Computed values

Compound  Space group  Case  Functional  Remark  Result
orthorhombic Ba3Ge2Si2  Immm  -  DFT (r2SCAN)  -  formation energy -0.58 eV per atom
monoclinic Sn4Se3SC4N4F4  Pm  -  EV93  -  calculated smallest direct gap 2.925 eV
monoclinic C22F14  P21/c  -  DFT (LDA)  -  hole effective mass mh* harmonically averaged over directions 3.027 m0
B6PBi3Sb2  P3m1  +0.8% uniaxial strain along [1-100]  hybrid DFT (HSE06)  -  calculated smallest direct gap 0.501 eV; strain energy Es 0.679 meV per atom; axial stress under uniaxial loading (tensile positive) 1.651 GPa
rhombohedral SnNi6Ca2C  R-3m  (0001) in-plane biaxial strain of -1.2%  SevenNet-0 (machine-learned potential)  -  strain energy Es 1.715 meV per atom; avg. in-plane stress (+ = tension) -1.495 GPa
triclinic C14H12F12I2N2  P-1  pressure: 6 GPa  SCAN+rVV10  doubtful  conduction-band effective mass 4.71 m0
monoclinic NiCoRu6Mo4  Cm  uniaxial [001] strain of +1.5%, laterally clamped  DFT (r2SCAN)  -  electronic density of states near the Fermi level (within about 0.4 eV) 1.011 states/eV per atom; strain energy Es 4.096 meV per atom; axial stress under uniaxial loading (tensile positive) 6.298 GPa
triclinic SnZnGePAs  P1  -  HSE03+SOC  -  calculated smallest direct gap 0.506 eV
tetragonal AuCs2H5  I4mm  (001) in-plane biaxial strain of -3%  MS2  -  mean atomic volume 22.3 Å³ per atom
tetragonal NiPt3  P4/mmm  uniaxial [001] strain of +1.6%, laterally clamped  DFT (PBEsol)  -  nearest-neighbor distance averaged over all atoms 2.637 Å; shortest Pt–X distance (X in the first shell) 2.607 Å; largest Pt–ligand distance in the first coordination shell 2.820 Å
Au4Sn2BiSb  P2  -  PET-MAD-S 1.6 (machine-learned potential)  -  compression modulus 84 GPa
tetragonal Ni3Co2  I4/mmm  -  revTPSS  -  electronic density of states near the Fermi level (within about 0.2 eV) 0.882 states/eV per atom; spin polarization around the Fermi energy -67.04 %; highest spin moment of any atom 1.731 μ_B